monoclinic ZrO2 (P21/c), strontium at the zirconium position paired with germanium at the zirconium position, charge -1, spin 1/2, about C1 symmetry, nucleus: Zr with 7 O at 2.07 to 2.21 Å, 2.16 Å from the atom with the most spin | r²SCAN on HSE06 geometries (remark: this charge is never the stable one; the isotropic part is numerically unsure by about 3 MHz; the isotropic part lacks core polarization; in a test radical the isotropic part was over 25% off the all-electron value) | isotropic ⁹¹Zr HFCC: 5.87 MHz